Calculated properties

1. Bi5SbS4Te5 [P3m1, no. 156]: PET-OMat-S+D3(BJ) (machine-learned potential) lowest optical phonon at the zone centre (negative if imaginary) 15.46 cm⁻¹
2. InSnSb [F-43m, no. 216]: DFT-PBEsol lowest optical phonon at the zone centre (negative if imaginary) 56.09 cm⁻¹
3. NpPt2 [Fd-3m, no. 227]: DFT-PBEsol lowest optical phonon at the zone centre (negative if imaginary) 51.28 cm⁻¹
4. ZrSi6C3Ge4 [Cm, no. 8]: SevenNet-0 (machine-learned potential) (remark: doubtful: it relaxed to a cell whose proportions differ from the given one's by over 8%) lowest optical phonon at the zone centre (negative if imaginary) 40.56 cm⁻¹
5. ZrWSn2S8 [C2/m, no. 12]: PET-OMAD-S (machine-learned potential) lowest optical phonon at the zone centre (negative if imaginary) 25.14 cm⁻¹
6. NaSrSbCl6 [P312]: DFT-PBEsol lowest optical phonon at the zone centre (negative if imaginary) 14.18 cm⁻¹, mean electronic relative permittivity 3.300, long-wavelength refractive index (mean over directions) 1.817, birefringence (extraordinary less ordinary index) -0.084
7. PbGeBr4 [C2/m]: DFT (LDA) lowest optical phonon at the zone centre (negative if imaginary) 24.02 cm⁻¹
8. Ta8AlP3 [P422, no. 89]: SevenNet-l3i5 (machine-learned potential) lowest optical phonon at the zone centre (negative if imaginary) 58.32 cm⁻¹
9. Heusler VFe2Al, +1% biaxial strain in the (001) plane, other dimensions held: DFT-PBEsol lowest optical phonon at the zone centre (negative if imaginary) 223.1 cm⁻¹
10. Zn3Hg2S4Te [Imm2, no. 44]: PET-OMat-S (machine-learned potential) lowest optical phonon at the zone centre (negative if imaginary) 23.07 cm⁻¹
11. Hg3ZnS4 [Amm2, no. 38]: PET-MAD-S 1.6 (machine-learned potential) lowest optical phonon at the zone centre (negative if imaginary) 11.82 cm⁻¹
12. RbPtO6I [P312, no. 149]: DFT-r2SCAN lowest optical phonon at the zone centre (negative if imaginary) 70.19 cm⁻¹
13. In2Ga2PSb3 [P3m1, no. 156]: PET-OMat-S (machine-learned potential) lowest optical phonon at the zone centre (negative if imaginary) 24.37 cm⁻¹
14. Nb5Pb [Cmmm, no. 65]: DFT-HSE06 lowest optical phonon at the zone centre (negative if imaginary) 88.23 cm⁻¹
15. Ir5Sn2 [P4/mmm, no. 123]: DFT-HSE06 lowest optical phonon at the zone centre (negative if imaginary) 65.40 cm⁻¹
16. SrCuIn3 [I4mm, no. 107]: HSEsol lowest optical phonon at the zone centre (negative if imaginary) 67.46 cm⁻¹
17. YNi3Si2 [P6/mmm]: DFT (LDA) lowest optical phonon at the zone centre (negative if imaginary) 37.51 cm⁻¹
18. CrMn2AlB4 [Pmmm, no. 47]: DFT-PBEsol lowest optical phonon at the zone centre (negative if imaginary) 168.7 cm⁻¹
19. LaMnIn5 [P4/mmm, no. 123]: PET-OMat-S (machine-learned potential) lowest optical phonon at the zone centre (negative if imaginary) 54.05 cm⁻¹
20. C8H28F6N2O4V2 [P-1, no. 2]: r2SCAN+D3(BJ) lowest optical phonon at the zone centre (negative if imaginary) 43.48 cm⁻¹
21. TaZr2C [Cmmm, no. 65]: DFT-PBEsol lowest optical phonon at the zone centre (negative if imaginary) 128.0 cm⁻¹
22. BaSrAu2S2F2 [P4mm, no. 99]: DFT-r2SCAN lowest optical phonon at the zone centre (negative if imaginary) -126.8 cm⁻¹
23. Al4GaN5 [I-4m2]: DFT-PBEsol lowest optical phonon at the zone centre (negative if imaginary) 161.3 cm⁻¹
24. Sc3Sb2Se [Immm, no. 71]: DFT-PBEsol lowest optical phonon at the zone centre (negative if imaginary) 58.85 cm⁻¹
25. La2NiPdZn [Imm2, no. 44]: DFT-HSE06 lowest optical phonon at the zone centre (negative if imaginary) 73.21 cm⁻¹
26. cuprous aluminum tetrabromide [I-4, no. 82]: DFT-PBEsol lowest optical phonon at the zone centre (negative if imaginary) 42.64 cm⁻¹, mean electronic relative permittivity 3.679, long-wavelength refractive index (mean over directions) 1.918, birefringence (extraordinary less ordinary index) 0.052
27. C4H4N8O2 [P21/c, no. 14], at 3 GPa: r2SCAN+D3(BJ) lowest optical phonon at the zone centre (negative if imaginary) 68.08 cm⁻¹
28. H-type lanthanum pyrosilicate, -1.6% uniaxial strain along [010]: DFT-r2SCAN lowest optical phonon at the zone centre (negative if imaginary) 52.54 cm⁻¹, mean electronic relative permittivity 3.477, long-wavelength refractive index (mean over directions) 1.865 [expt.: unstrained La2Si2O7 (phase not stated): refractive index = 1.762 (at 589 nm, greatest principal value)]
29. In2Ga2SnO8 [C2/m, no. 12]: MACE-MPA-0 (machine-learned potential) (remark: doubtful: it relaxed to a cell whose proportions differ from the given one's by over 8%) lowest optical phonon at the zone centre (negative if imaginary) 59.85 cm⁻¹
30. ZrGaAl2 [P4/mmm]: DFT-PBEsol lowest optical phonon at the zone centre (negative if imaginary) 131.0 cm⁻¹
31. Au2NiIn [I4/mmm]: SevenNet-l3i5 (machine-learned potential) lowest optical phonon at the zone centre (negative if imaginary) 48.50 cm⁻¹
32. Au2AgSn [R3m, no. 160]: DFT-HSE06 lowest optical phonon at the zone centre (negative if imaginary) 51.45 cm⁻¹